According to DD-r²SCAN, phosphorus substituting for hafnium (P_Hf) in monoclinic hafnium dioxide (μ_tot(q = +1) = 0 μB, μ_tot(q = 0) = 1 μB, q = 0 in a metastable atomic configuration) (remark: one charge is never the lowest (negative U); from an extrapolated curve; such barriers missed their lab check, and real ones can be far lower) has a classical e⁻ capture barrier (CCD curve crossing, q_initial = +1) of 0.02 eV and an activation barrier for capture of an electron at charge +1, Marcus model of 0.02 eV.